Formula & Space group & System & Method & Result & experiment \\
\hline
orthorhombic cobalt monophosphide & - & - & r2SCAN with spin-orbit coupling in second variation & orbital moment m_L of the most magnetic atom calculated with r²SCAN 0.002 μ_B & - \\
Fe1 Ir3 Sc2 & P-3m1, #164 & - & GGA-PBE & largest atom-resolved magnetic moment 3.24 μ_B; saturation magnetization 0.53 T; unsigned degree of spin polarisation at E_F 62 %; energy advantage of parallel spin alignment over the best alternative arrangement 21 meV per magnetic atom & - \\
CuNbN2 & R-3m & - & HSE & calculated E_g (direct) 1.45 eV & - \\
C2 Ta1 V1 & P4/mmm, #123 & - & r²SCAN & V/N 10 A^3/atom & - \\
B7 C10 N3 & P-4m2, #115 & - & r²SCAN & formation enthalpy -0.2 eV/atom & - \\
Co4 Fe3 Ga1 & P4/mmm, #123 & - & r²SCAN & magnetization M 1.9 Bohr magnetons per atom & - \\
V2O5 & I41 & - & r2SCAN+U & crystal density 1.84 g cm⁻³; ΔE vs. competing phases 50 meV/atom & V2O5 (shcherbinaite, Pmmn): density = 3.36 g/cm³ (synthetic) \\
FrLiMgI4 & I222 & compare: mixture & LDA against the same mixture & LDA decomposition energy (compound minus competing-phase mixture) 44 meV/atom & - \\
Se3 Sn1 Zr1 & P3m1, #156 & - & r2SCAN+rVV10 & V/N 27 A^3/atom & - \\
FeSi & Pm-3m & - & GGA-PBE & crystal density 6.64 g cm⁻³; ΔE vs. competing phases 27 meV/atom; atomization energy per atom 5.22 eV/atom; D(E_F) 0.18 per eV per atom & FeSi (P213): density = 6.1 g/cm³ (300 K) \\
Be1 N5 Ta4 & R3m, #160 & - & r²SCAN & formation enthalpy -1.2 eV/atom & - \\
Mg1 O3 V1 & R-3, #148 & - & GGA-PBEsol & largest atom-resolved magnetic moment 0.75 μ_B; saturation magnetization 0.24 T; unsigned degree of spin polarisation at E_F 100 %; energy advantage of parallel spin alignment over the best alternative arrangement 10 meV per magnetic atom & - \\
Al1 Ir1 Nb6 & Pm-3, #200 & - & r²SCAN & crystal density 9.39 g cm⁻³; ΔE vs. competing phases -8 meV/atom; atomization energy per atom 6.55 eV/atom; D(E_F) 0.78 per eV per atom & - \\
cubic sodium tetraselenophosphate & - & - & r2SCAN+rVV10 & shear modulus G 7.7 GPa; E 21.1 GPa & - \\
titanium monoarsenide & P6₃/mmc, #194 & - & r²SCAN & V/N 17 A^3/atom & - \\
Ti2Rh & I4/mmm & - & r²SCAN & formation enthalpy -0.7 eV/atom & - \\
Cr2 Cs2 Pt1 S4 & Cmme, #67 & - & GGA-PBE & largest atom-resolved magnetic moment 2.95 μ_B; saturation magnetization 0.00 T; energy advantage of parallel spin alignment over the best alternative arrangement -217.6 meV per magnetic atom & - \\
Bi1 Br6 Lu1 & R3, #146 & - & GGA-PBE & V/N 42 A^3/atom & - \\
K2 O3 Rb2 & Pmmm, #47 & - & r2SCAN+rVV10 & V/N 22 A^3/atom & - \\
Br1 Cl1 Sn1 & P6₃mc, #186 & - & optB86b-vdW & crystal density 4.44 g cm⁻³; ΔE vs. competing phases 103 meV/atom & - \\
K2NaAlN2 & Ibam & - & r²SCAN & crystal density 2.70 g cm⁻³; ΔE vs. competing phases 192 meV/atom; atomization energy per atom 3.05 eV/atom & - \\
Au1 Cl6 Cu1 K2 & I4/mmm, #139 & - & HSE & calculated E_g (direct) 0.62 eV & - \\
H6 Li2 Mg1 V1 & R3, #146 & - & r²SCAN & largest atom-resolved magnetic moment 1.77 μ_B; saturation magnetization 0.39 T; energy advantage of parallel spin alignment over the best alternative arrangement 6 meV per magnetic atom & - \\
Co15 Li2 Y2 & C2/m, #12 & - & r²SCAN & magnetization M 1.3 Bohr magnetons per atom & - \\
Ag3 Cs2 Rb1 Sb2 & R-3m, #166 & - & HSE06 with spin-orbit coupling & offset of the lowest direct bandgap above the fundamental bandgap (HSE06 hybrid functional with spin–orbit interaction) 0.24 eV; spin–orbit lowering of the HSE06 gap E_g 0.03 eV & - \\
Mg2PoTe & I-42d & - & HSE & calculated bandgap 2.5 eV & - \\
bismuth copper selenium oxide & P4/nmm, #129 & - & r2SCAN+rVV10 & crystal density 8.95 g cm⁻³; atomization energy per atom 3.82 eV/atom & density = 8.9 g/cm³ (298 K, theoretical density from unit cell) \\
Ni2GaO4 & Fd-3m & - & r²SCAN & crystal density 6.07 g cm⁻³; ΔE vs. competing phases 15 meV/atom; atomization energy per atom 4.84 eV/atom; D(E_F) 0.45 per eV per atom & - \\
C4 Hf1 Nb2 Sc1 & R3m, #160 & - & r²SCAN & V/N 12 A^3/atom & - \\
Mn1 Ni2 Zn1 & Fm-3m, #225 & - & r²SCAN & V/N 12 A^3/atom & - \\
AgP2O6 & P21/c & - & r²SCAN & formation enthalpy -1.8 eV/atom & - \\
La3MoN5 & I4/mcm & - & r²SCAN & magnetization M 0.0 Bohr magnetons per atom & - \\